DFT results

r2SCAN gives tetragonal Fe₃Co₃Ni(110) (I4mm) (slab thickness = 6.9 Å) a work function of 4.4 eV.
HSEsol gives rhombohedral HfTiNi₂(112̄0) (R3̄m) (slab thickness = 6.2 Å) a work function of 4.0 eV.
HISS predicts that trigonal Pt₃Bi₄Te₂(101̄0) (P31m) (slab thickness = 6.1 Å) has a work function of 4.7 eV.
r2SCAN gives the (100) surface of Ni5Ga2Sb (I4/mmm) (5.6 Å film) a work function of 4.6 eV.
HSE12 gives the (10-10) surface of Hf2GaN (P63/mmc) (8.3 Å film) a work function of 4.0 eV.
PBEsol gives a (101) slab of Ta₅W₄Zn (thickness ≈ 13 Å, indexed as {510} in the underlying cubic cell, Hf substituted for the outermost Ta) a work function of 3.9 eV.
WC predicts that the (100) surface of PbO2 (Pnma) (16.3 Å film) (remark: doubtful) has a work function of 7.0 eV.
r2SCAN predicts that hexagonal MnFe₂Co(112̄0) (P6̄m2) (slab thickness = 4.9 Å) (remark: doubtful) has a work function of 3.9 eV.
SG4 predicts that orthorhombic CaSn₂Bi₂(001) (Cmcm) (slab thickness = 6.9 Å) has a work function of 3.6 eV.
PBEsol gives hexagonal RhNi₃(0001) (P6₃/mmc) (slab thickness = 4.1 Å) a work function of 5.2 eV.
HSEsol predicts that the (110) surface of Sc3RuPt2 (P4/mmm) (9.3 Å film) has a work function of 4.0 eV.
PBEsol predicts that trigonal BaSr(101̄0) (P3̄m1) (slab thickness = 14.7 Å) has a work function of 2.5 eV.
LDA gives a 2D form of monoclinic W₂ReS₄Se₂ (Cm) (1 ML) (remark: doubtful) a work function of 4.3 eV.
r2SCAN gives the (101) surface of BaCo2N2 (I4/mcm) (10.0 Å film) a work function of 3.2 eV.
r2SCAN predicts that a (110) slab of PtHg (~8 Å thick, outermost Hg replaced by Ag) has a work function of 4.9 eV.
PBEsol predicts that tetragonal Ba₂As(100) (I4/mmm) (slab thickness = 9.8 Å) has a work function of 2.1 eV.
r2SCAN gives monoclinic ScMo₅(100) (C2/m) (slab thickness = 19.1 Å) a work function of 3.9 eV.
HSE06 gives a (010) slab of ScTiGe₄ (film thickness ~9 Å, plane indexed on the ordered lattice, La replacing the outermost Sc atoms) (remark: doubtful) a work function of 3.8 eV.
PBEsol predicts that orthorhombic CaPtAl(100) (Pnma) (slab thickness = 10.6 Å) has a work function of 4.1 eV.
HSE06 gives a (110) slab of PtZnIn (~11 Å thick, outermost In replaced by Sn) a work function of 4.4 eV.
r²SCAN+rVV10 predicts that orthorhombic Fe₂CoNi₃(010) (Cmmm) (slab thickness = 10.4 Å) has a work function of 4.8 eV.
PBEsol gives tetragonal TaPt₂(001) (I4/mmm) (slab thickness = 16.8 Å) a work function of 5.4 eV.
PBEsol predicts that the (001) surface of CoPd2 (Immm) (8.1 Å film) has a work function of 4.7 eV.
r2SCAN gives orthorhombic Sc₂Pt₄AlGe(010) (Amm2) (slab thickness = 3.5 Å) a work function of 3.2 eV.
HSE06 predicts that rhombohedral Ge₂Si₇C(112̄0) (R3m) (slab thickness = 7.5 Å) has a work function of 4.6 eV.
HSE06 predicts that tetragonal SrMgPd₂Ga(100) (I4̄m2) (slab thickness = 4.2 Å) has a work function of 3.1 eV.
r2SCAN gives the (100) surface of ErOs2Si2 (I4/mmm) (4.1 Å film) (remark: doubtful: the cell isn't fully relaxed) a work function of 4.5 eV.
MS-B86bl predicts that tetragonal TaZn₈(100) (I4/mmm) (slab thickness = 16.3 Å) has a work function of 4.1 eV.
PBEsol predicts that tetragonal Fr₂WOCl₅(100) (I4mm) (slab thickness = 14.3 Å) (remark: doubtful: the cell isn't fully relaxed) has a work function of 4.3 eV.
LDA gives tetragonal Pd₂Au₂Al(101) (I4/mmm) (slab thickness = 8.6 Å) a work function of 4.7 eV.
AM05 gives tetragonal NbSiSb(100) (P4/nmm) (slab thickness = 9.1 Å) a work function of 4.1 eV.
PBEsol predicts that a (101̄0) slab of Sc₂InN (film thickness ~14 Å, plane indexed on the ordered lattice, Ga replacing the outermost In atoms) has a work function of 3.2 eV.